DFT results

At the a collision-limit estimate on CCSD(T)//PBE0-D3(BJ) level, the gas-phase reaction Bi(SiH3)Cl2 → BiCl2 + SiH3 (remark: not checked against measurements) shows a log10 k_∞ (s⁻¹), upper bound, 200 °C of -3.9, a log10 k_∞ (s⁻¹), upper bound, 300 °C of -0.1 and a log10 k_∞ (s⁻¹), upper bound, 400 °C of 2.5.
At the r2SCAN on r2SCAN+rVV10 geometries level, a C atom (in C6H16MoN3; bonded to 3 H and C; one of 3 alike) of the adsorbed product of the step O-Mo(NtBu)2(NMe2)* → O-Mo(NtBu)(NMe2)(NH)* + Me2C=CH2 (earlier: Mo(NtBu)2(NMe2)2 binds at O-H and loses NMe2 as HNMe2) on silanol-terminated SiO2 (α-cristobalite, (101) face) with 4.9 single ≡Si–OH sites per nm² (θ = 0.61 nm⁻²) (remark: the product may have lower forms) shows a ground-state partial charge on C from Bader analysis of -0.01 e, a q_Bader(C) with the core hole (hole charge included) of -1.08 e, an extra electrons in the adsorbate's Bader volumes with the core hole relative to the ground state (overestimate of charge transfer) of 0.09 and a range (max − min) of C 1s shifts over like atoms in the initial-state approximation of 0.24 eV.
At the r2SCAN + dilute-defect thermodynamics level, ZrAl (space group Cmcm, #63) (Al excess of 0.2 at.%) (remark: this method missed its lab check on diffusion in compounds) shows an effective diffusion activation energy along [100] at 300 °C, Al vacancy mechanism, sum of formation and migration energies of 5.05 eV, an effective diffusion activation energy along [100] at 300 °C, Zr vacancy mechanism, sum of formation and migration energies of 3.97 eV, a total effective activation energy Q_a for diffusion parallel to the a axis by the Al antisite/vacancy defect pair at 300 °C, sum of formation and migration terms of 3.76 eV, a total effective activation energy Q_a for diffusion parallel to the a axis by the Zr antisite/vacancy defect pair at 300 °C, sum of formation and migration terms of 7.09 eV, a Q_eff (E_f + E_m) for diffusion via Al interstitials, ∥ a, 300 °C of 2.52 eV and a Q_eff (E_f + E_m) for diffusion via Zr interstitials, ∥ a, 300 °C of 5.52 eV.
According to r2SCAN+rVV10, SiH2I2 adsorbed on F-terminated Si(100)-(2×1) with one F per dimer atom (undissociated, 0.85 molecules/nm²) (remark: at best metastable, as a reacted form is lower in r2SCAN+rVV10) has a net atoms-in-molecules (Bader) charge on the adsorbate of 0.09 e and a vacuum level shift upon adsorption of -0.20 eV.
At the LAK on r2SCAN geometries level, an In atom (bonded to 5 O; to 6 O without the defect; 2.58 Å from the defect) at an O vacancy holding one H (charge +1; as H on metal; the missing O was bonded to 2 In, 1 Ga and 1 Zn; nearest metals Ga at 1.7 Å, Zn at 2.0 Å, In at 2.6 Å, In at 2.9 Å and Ga at 3.2 Å) in amorphous InGaZnO4 of low density (5.53 g/cm³) (remark: such values missed their lab check, which had only other elements; a learned potential made the glass) shows a quadrupole coupling constant C_Q of ¹¹⁵In of 170 MHz.
According to PBE0-D3(BJ)//ωB97X-D3(BJ), the formation of the SiHI2⁺/F⁻ ion pair in electron collisions with free SiHFI2 molecules (remark: not checked against measurements) has a 0 K thermochemical threshold energy of 10.27 eV.
According to transition-state theory on optB88-vdW//r2SCAN+rVV10, the reaction FC6H4NH2 → C6H5FN* + H* (by N-H scission, opening one of the surface's Si-N bonds) on NH2/NH-terminated amorphous Si3N4 (4.3 NH2/nm², 4.3 NH/nm²) (cell footprint 1.16 nm², gas pressure set to 10 Pa) (remark: r2SCAN+rVV10 missed its lab check on sticking probabilities; a lower path may exist; its edge-sharing tetrahedra may be unusually reactive; one patch of a glass that a learned potential made; the adsorbed and transition states count from slightly different forms of the surface; the slab has a lower form) has an Arrhenius activation energy E_a with the adsorbed state as initial state, T = 250 °C of 1.49 eV, a log10 of the first-order rate constant for reaction of the adsorbed species, in s⁻¹, at 250 °C of -2.2 and a log10 of forward reaction events per site per second at 250 °C, disregarding the reverse reaction of -6.8.
At the HSE06 hybrid DFT level, Ba on Ga's site in CuAu-ordered GaAlAs2 (space group P-4m2) (an ordered alloy, with the pure elements as reservoirs) (remark: not checked against measurements) shows a defect formation energy at mid-gap of 1.55 eV, an equilibrium charge state for a mid-gap Fermi level of -1 e, a formation energy in the 0 charge state with the Fermi level at the valence band maximum of 1.81 eV and a formation energy in the -1 charge state with the Fermi level at the valence band maximum of 2.47 eV.
According to HSE06-D3(BJ)//r2SCAN+rVV10, the etch step *Zr + *OH + HCl(g) → *Zr-Cl + H2O(g) (HCl turning OH into H2O) on hydroxylated monoclinic ZrO2(001), with 7.5 bridging OH per nm² (cell area 1.07 nm²) (remark: not checked against measurements; a better way to the gas may need less) has an energy required to desorb the volatile reaction product of 1.07 eV.
According to HSE06 on r2SCAN+rVV10 geometries, ferroelectric Pca21-phase HfO2 with uncompensated V_O (3.12% of O sites) (stress-free conditions, Hf32O62 computational cell, 32 formula units reversing polarization by the lowest-barrier unconstrained path located) has a calculated band gap (at the transition state) of 2.25 eV.
At the r2SCAN meta-GGA level, the Σ3 (77-5)/(-1 -1 11)[1-10] asymmetric tilt grain boundary in fcc Rh shows a shortest Rh-Rh contact of 2.55 Å.
At the DFT (PBEsol) level, a single Rh adatom on Ti(0001) (remark: the program warned about an electronic state) shows a d(ad–Ti), shortest, most stable site of 2.37 Å, an adatom height at the lowest-energy site, relative to the outermost atom of the clean surface of 1.61 Å and an unsigned Hirshfeld spin moment of the adatom in its ground-state adsorption site of 0.00 μ_B.
According to RPBE, a 3-atom Ru cluster on Ru(0001), with a full layer of H in fcc hollows (lowest-energy configuration found, surface reaction allowed) (remark: the same calculation in r2SCAN+rVV10 missed its lab check; it reacts with the surface, and a lower structure may well be missing) has a binding energy per atom relative to isolated adatoms (positive = bound) of 1.26 eV, a formation energy per atom with respect to bulk metal of 1.37 eV and a binding energy per atom relative to free atoms (positive = bound) of 4.61 eV.
According to r2SCAN+rVV10, H2O adsorbed on bare cubic TaN(100), distorted (coverage 0.65 per nm², intact) (remark: the thin slab distorts; the surface is metastable, as it has a lower form; at best metastable, as a reacted form is lower in r2SCAN+rVV10) has a deformation energy of the substrate of 0.07 eV, a distortion energy of the adsorbate, E_dist,ads of 0.02 eV, an interaction energy of the deformed adsorbate and surface of -1.16 eV, a nonlocal vdW term of the adsorption energy of -0.15 eV, a ΔZPE_ads of 0.10 eV and a highest harmonic wavenumber of the adsorbate of 3724 cm-1.
At the r2SCAN+rVV10 level, methoxo(methyl)bis(methylcyclopentadienyl)hafnium adsorbed on a full inhibitor layer of butanethiol (bound by BuSH + OH* → C4H9S* + H2O; 3.3 per nm²), less one molecule per cell, on amorphous HfO2 with 6.7 OH per nm² (1.19 nm² cell) (remark: not checked against measurements; one patch of a glass that a learned potential made) shows a ΔE_ads for the molecularly adsorbed state (negative = stable) of -0.91 eV.
According to PBEsol ΔSCF on r2SCAN+rVV10 geometries, an I atom (bonded to Si; accepting an H bond from O; one of 3 alike) of intact adsorbed SiI4 on amorphous Al2O3 with a surface OH density of 7.2 nm⁻² (θ = 0.90 nm⁻²) (remark: not checked against measurements; one small patch, and a learned potential made the glass; the surface is metastable, as it has a lower form; at best metastable, as a reacted form is lower) has an I 3d5/2 binding energy shift relative to I bonded to Si in gas-phase SiI4 of -2.11 eV.